1. lone Hf adatom at a square-microfaceted A step on Pt(111): DFT-PBEsol (remark: the same calculation in r2SCAN+rVV10 missed its lab check on metal adatoms; one such structure, met by chance) adsorption energy from the isolated gas-phase atom, surface-incorporated or rearranged configuration -10.328 eV
2. amorphous indium-gallium oxide (3:1 In:Ga), O atom (neighbours Ga at 1.89 Å (which has 4 O), Ga at 1.99 Å (5 O), In at 2.20 Å (6 O), In at 2.31 Å (7 O); 2.47 Å from the defect) at interstitial H (charge -1; as H on metal; nearest metals Ga at 1.7 Å, In at 2.0 Å, Ga at 2.6 Å, In at 3.6 Å and Ga at 3.7 Å): DFT-r2SCAN (remark: not checked against measurements; a learned potential made the glass; usually not the lowest form at this charge; without the cell's charged background, about 0.2 eV higher per unit of positive charge; with the core hole its sign may differ) O 1s BE shift (initial state only) vs. mean O BE of the defect-free film -0.18 eV, initial-state contribution to the O 1s binding energy shift, referenced to the same atom with no defect present -0.28 eV
3. N(CH3)3 on the Al/Ru-terminated (110) surface of RuAl: RPBE//rev-vdW-DF2 (remark: the same calculation in rev-vdW-DF2 missed its lab check) adsorption energy E_ads (negative = bound) -0.13 eV, formation energy relative to CH4(g), NH3(g) and H2(g) 3.03 eV
4. C (carbon) (Fd-3m), Pt_C defect, charge -2, spin 1, about C3v symmetry, nucleus: Pt with 7 C at 1.89 to 2.52 Å, part of the defect and with the most spin: DFT-HSE06 (remark: transition-metal guests' couplings missed their lab check; the ground state is unsure; the orbital term is left out, and may be large) ¹⁹⁵Pt dipolar hyperfine constant A_dip (A∥ = A_iso + 2A_dip) -232 MHz
5. isolated TiO2(101) slab of 6 cation layers cleaved from bulk anatase (I41/amd), 2×1 supercell, non-passivated, 2 Y_Ti and 1 V_O in each 39 Å² cell, dopants placed in the outermost cation layer: one-shot HSE06 on r²SCAN+rVV10 orbitals and geometries (remark: the same calculation in r2SCAN+rVV10 missed its lab check) ΔE_seg of Y from the middle of the slab (favorable if < 0) -0.362 eV per Y
6. Ru(CO)4 + HF → RuHF(CO)4 (gas phase, oxidative addition): PW6B95-D3(BJ)//ωB97X-D3(BJ) (remark: the same calculation in ωB97M-V missed its lab check on activation energies) enthalpy of the singlet transition state relative to the separated reactants at 298 K 76.5 kJ mol⁻¹
7. Ru(EtCp)2 adsorbed on bare hexagonal La2O3(0001), molecularly adsorbed at 0.83 per nm²: r²SCAN+rVV10 net charge of the adsorbed species by Bader partitioning -0.06 e, adsorption-induced change in vacuum level, ΔE_vac -0.37 eV
8. reaction 5 Ni(Me-amd)2(g) + 7/2 Al(CH3)3(g) → Ni5Al3(s) + 1/2 Al(Me-amd)(CH3)2(g) + 19/2 CH3CHNCH3(g) + 19/2 HCN(g) + 19/2 CH4(g), Me-amd: N,N'-dimethylacetamidinate: ωB97M-V with measured sublimation enthalpies and rev-vdW-DF2's formation energy of the solid (remark: this method missed its lab check) reaction enthalpy ΔH at T = 298 K -1.86 eV
9. gas-phase reaction of copper N,N'-dimethylacetamidinate, Cu(Me-amd), with CH3 to form Cu(CH3NC(CH3)NCH2) and CH4, Me-amd: N,N'-dimethylacetamidinate: r²SCAN-D4//ωB97X-D3(BJ) (remark: the same calculation in ωB97M-V missed its lab check on transition metals' reaction enthalpies) enthalpy change from reactants to products at 298 K -130.7 kJ mol⁻¹
10. HfO2:Ho (12.5 cat%) in the monoclinic P21/c phase with compensating V_O on 3.12% of sites, zero external stress, random alloy modelled by one Hf28Ho4O62 SQS: DFT-PBEsol (remark: not checked against measurements) energy referenced to the polar Pca21 structure -33.7 meV per formula unit
11. amorphous-phase Y2O3, one He atom: r²SCAN on r²SCAN+rVV10 geometries (remark: not checked against measurements; a learned potential made the glass; in some cells counted from a lower form of the glass) E(host + gas) − E(host) − E(free gas) at the most stable site (median of 5 cells) 0.30 eV
12. clean α-Al2O3(0001) slab, C atom (in C2H6ClSi; bonded to 3 H and Si; C-Si 1.88 Å) of reacted SiMe2Cl2 (split into C2H6ClSi (on O) and Cl (on Al)), adsorbate coverage of 0.73 per nm²: PBEsol ΔSCF on r²SCAN+rVV10 geometries (remark: its lab check passed, but had no case like this; other products may be lower) EB(C 1s) (adsorbate-free surface E_vac = 0, calibrated to one experimental line) 289.57 eV
13. oxygen-vacancy–sulfur complex near the interface of an amorphous Al2O3 film on amorphous InGaZnO4, at a depth of 0.7 Å in amorphous InGaZnO4 from interface 2: HISS (remark: one site in one model; a lower structure may be missing; the passivant doesn't stay bonded at the defect; includes a wider rearrangement of the stack; an unsure charge correction; its depth differs with its charge; not checked against measurements) energy gain on capture of a free S atom (positive if bound), Fermi level at the a-InGaZnO4 valence band maximum 14.89 eV, detachment energy of sulfur as a free atom when the Fermi level lies at midgap of amorphous InGaZnO4 7.78 eV
14. amorphous In-Ga-Zn-O (In:Ga:Zn = 4:1:1), O atom (bonded to 1 In, 1 Ga and 1 Zn; to 2 In, 1 Ga and 1 Zn without the defect; 3.11 Å from the defect) at an O vacancy holding one H (charge -1; as H on metal; the missing O was bonded to 2 In, 1 Ga and 1 Zn; nearest metals Zn at 2.0 Å, In at 2.2 Å, In at 2.3 Å, Ga at 2.5 Å and Ga at 3.3 Å): DFT-r2SCAN (remark: not checked against measurements; a learned potential made the glass; it may ionize in a larger cell; metals trap two of the electrons, and in HSE06 such forms are almost never as stable as charge +1; without the cell's charged background, about 0.2 eV higher per unit of positive charge; with the core hole its sign may differ) O 1s BE shift (initial state only) vs. mean O BE of the defect-free film 0.22 eV, initial-state contribution to the O 1s binding energy shift, referenced to the same atom with no defect present -0.33 eV
15. Ti(OiPr)4 adsorbed on hydroxylated bixbyite In2O3(111), with 3.4 bridging OH per nm², coverage 0.56 per nm², intact: r²SCAN+rVV10 E_def(surface) 0.51 eV, adsorbate deformation energy 0.92 eV, E_int between the deformed adsorbate and surface -3.99 eV, nonlocal vdW term of the adsorption energy -1.09 eV
16. ZnInGaO4 (indium gallium zinc oxide) (R3m), Mn_Zn defect, ordered approximant, 1e20 defects/cc, each with charge +3 and 2 unpaired e⁻, excl. free-carrier scattering, directional avg.: r²SCAN + T-matrix and Boltzmann transport (remark: this method missed its lab check on dopants that give free carriers; the defect's scattering is probably a little low; leaves out scattering by the defect's spin or reorientation; the real, disordered material conducts heat much less well) lattice thermal conductivity κL at 200 K 24.3 W/m·K, lattice thermal conductivity κL at 400 K 12.2 W/m·K, lattice thermal conductivity κL at 600 K 8.25 W/m·K
17. rhombohedral barium titanate, Ni_i defect, μi = μi(pure element) for every species: r²SCAN with HSE06 band edges (remark: a lower state may be missing; not checked against measurements) defect formation energy at mid-gap 1.71 eV, most stable charge state with the Fermi level at midgap 2 e
18. surface reaction CH3CH2OH_ads → CH2CH2OH_ads + H_ads on Ru(0001) with 2.9 × 10¹⁴ cm⁻² of preadsorbed PF3, 1.02 nm² surface supercell: harmonic transition-state theory on r²SCAN+rVV10//rev-vdW-DF2 (remark: the same calculation in rev-vdW-DF2 missed its lab check on clean surfaces' barriers; any barrier to entering the layer is left out) log₁₀ of the reaction probability per gas-surface collision at 300 °C, without blocking by the layer 0.0
19. the reaction Si3H8* → SiH3SiH2SiH2* + H* on Si-terminated TaSi2(10-12) precovered with 3.9 N(CH3)2 per nm², 1.53 nm² cell: harmonic transition-state theory on RPBE//rev-vdW-DF2 (remark: the surface itself rearranges; the layer rearranges into a higher form than its reference, and a lower one may exist; any barrier to entering the layer is left out) log₁₀ of the reaction probability per gas-surface collision at 300 °C, without blocking by the layer -27.2
20. gas-phase conversion of Si(CH3)3(OH) to Si(CH3)2(OH)2 via protonolysis by H2O with release of CH4: PW6B95-D3(BJ)//ωB97X-D3(BJ) enthalpy change from reactants to products at 298 K -118.4 kJ mol⁻¹
21. Ge-Ge bond-breaking attack of NH2O⁻(aq) on the GeH(GeH3)2-GeH3 cluster model of germanium, 1 M etchant, +3 explicit H2O, direct reaction, no adduct formed: r²SCAN-D4/SMD//B3LYP-D4 (remark: this method missed its lab check; ωB97M-V's barriers for Ge and SiGe are far above those from measured etch rates) effective activation Gibbs energy at 25 °C (maximum rise above the lowest preceding minimum, reactants included) 118.2 kJ mol⁻¹, log10 of the per-bond transition state theory rate in s⁻¹ at 25 °C in 1 M etchant -7.9
22. AlN (aluminum nitride), N_i-Sc_Al complex, charge +2, spin 1/2, about Cs symmetry, nucleus: Al with 4 N at 1.83 to 1.93 Å, 1.93 Å from the atom with the most spin, mean of 2 alike: DFT-HSE06 (remark: the isotropic part lacks core polarization) principal ²⁷Al hyperfine coupling of smallest magnitude 18.3 MHz, intermediate-magnitude principal value of the ²⁷Al hyperfine tensor 18.5 MHz, ²⁷Al principal hyperfine constant Aii (largest in magnitude) 41.9 MHz
23. interstitial H near the orthorhombic HfO2(100)/amorphous SiO2 interface, d = 1.8 Å from interface 1 into a-SiO2, bonding: 1 O (q = +1), 1 Si (q = -1): DFT-HSE06 (remark: one site in one model; this method missed its lab check; includes rebonding) 1D configuration coordinate offset ΔQ, charge states +1/-1 7.9 amu^½ Å
24. CHCHCH(ads) → CHCHC(ads) + H(ads) on the Rh(100) surface: r²SCAN+rVV10//rev-vdW-DF2 (remark: the same calculation in rev-vdW-DF2 missed its lab check) forward activation barrier from the adsorbed reactant 0.82 eV
25. mixed adlayer of H2S, SH and H on sphalerite-structure ZnS(110), formed by adsorbing one molecule per top-layer Zn and dissociating a third of the molecules, band of the scissor of SH2 bonded to Zn (3 modes per cell) at the reacting site before the step S-H* + SiMe3(NMe2) → S-SiMe3* + HNMe2, 1.2 nm² supercell: DFT-PBEsol ω_harm (intensity-weighted mean) 1099 cm-1
26. V (vanadium) (Im-3m), F–vacancy complex, equilibrium vacancies, 1 bar F2, compound formation excluded: DFT-r2SCAN (remark: not checked against measurements; run without spin, though r2SCAN would give the crystal moments; beyond the dilute limit, so only a formal value) log10 of the equilibrium concentration of dissolved F in atoms per host atom at 100 °C 12.2, log10 of the equilibrium concentration of dissolved F in atoms per host atom at 400 °C 5.2, log10 of the equilibrium concentration of dissolved F in atoms per host atom at 800 °C 2.0
27. AlAs (aluminum arsenide) (F-43m), Al vacancy at the Al-core 30° Shockley partial, Burgers vector 1/6⟨112⟩, line along ⟨110⟩, glide plane (111), core structure: glide set, with its core atoms paired along the line, one defect per 16.1 Å of line: HSE06 on r²SCAN geometries (remark: the same calculation in r2SCAN missed its lab check in Si; the core shifts or is rebuilt, so it depends on the defects' spacing; includes the potential of a charged line, which depends on the cell) binding energy to the dislocation (positive = attractive) for a mid-gap Fermi level, charge state +1 at the core and -2 in the bulk 2.94 eV, segregation energy to the dislocation for charge state +1, sign chosen so that positive means attraction 3.46 eV, segregation energy to the dislocation for charge state -1, sign chosen so that positive means attraction 2.41 eV
28. non-crystalline HfO2 on top of a single MoS2 monolayer, O vacancy (charge +2; 1.1 Å into the amorphous HfO2 from the interface; nearest its centre are O at 1.1 Å, Hf at 1.9 Å and Hf at 2.5 Å) in a stack: PBEsol on HSE06+D3(BJ) geometries (remark: atoms' shifts narrowly missed their lab check; one small model of the interface; the defect has rebonded away from its first site) defect-induced initial-state O 1s core-level shift for one atom 1.1 Å from the defect center 1.04 eV, defect-induced initial-state Hf 4f core-level shift for one atom 1.9 Å from the defect center 0.87 eV, defect-induced initial-state Hf 4f core-level shift for one atom 2.5 Å from the defect center 0.87 eV, defect-induced initial-state O 1s core-level shift for one atom 2.7 Å from the defect center 0.55 eV, defect-induced initial-state S 2p core-level shift for one atom 2.9 Å from the defect center 0.27 eV, defect-induced initial-state O 1s core-level shift for one atom 3.0 Å from the defect center 0.38 eV
29. water attack on cluster-modeled GeO2 (Ge(OH)3-OGe(OH)3) with Ge-O bond rupture in aqueous solution, no extra explicit H2O, [etchant] = 1 M, direct route, no adduct: ωB97M-V/C-PCM//B3LYP-D4 (remark: this method missed its lab check; the change with temperature is unreliable) lg(k/s⁻¹) per bond from Eyring theory in pure H2O at 80 °C -3.2, lg(k/s⁻¹) per bond from Eyring theory in pure H2O at 160 °C -1.2
30. α-cristobalite SiO2(101) with 4.9 single silanols per nm², reaction B-O-H* + Ti(OMe)4 → B-O-Ti(OMe)3* + MeOH (next cycle's ligand exchange; following O-H* + BCl3 → O-BCl2* + HCl and then O-BCl2* + H2O → O-BCl(OH)* + HCl and then O-BCl(OH)* + H2O → O-B(OH)2* + HCl; the grafted B is bonded to one O of the surface), 1.63 nm² cell: HSE06-D3(BJ)//r²SCAN+rVV10 (remark: r2SCAN+rVV10 missed its lab check on barriers) activation energy Ea measured from the adsorbed state 0.59 eV, ETS relative to the separated reactants -0.59 eV, transition-state energy relative to the adsorbed products 0.46 eV, overall energy barrier including desorption (largest rise from any state to a subsequent one) 0.71 eV
31. TiN(111) capped by a complete NH layer occupying the next N layer's sites, reaction N-Ti(NEtMe)3* + NH3 → N-Ti(NH2)(NEtMe)2* + HNEtMe (co-reactant's ligand exchange; following N-H* + Ti(NEtMe)4 → N-Ti(NEtMe)3* + HNEtMe; the grafted Ti is bonded to one N of the surface), surface cell area 0.93 nm²: r²SCAN+rVV10 Ti-N internuclear distance across the new bond in the optimized product structure 1.98 Å, H-N internuclear distance across the new bond in the optimized product structure 1.02 Å
32. transfer of one chlorine atom from SiH2Cl2* to the surface, leaving SiH2Cl*, on CoSi(100) (Co/Si-terminated, 4.3 preadsorbed PF3/nm²), 1.17 nm² surface supercell: harmonic transition-state theory on RPBE//rev-vdW-DF2 (remark: the barrier may be too low, as DFT didn't follow the whole path; the reactant is unbound in this method, so this means little) log10 of the forward rate constant in s⁻¹ at 200 °C 1.9, log10 of the forward rate constant in s⁻¹ at 300 °C 3.8, log10 of the forward rate constant in s⁻¹ at 400 °C 5.1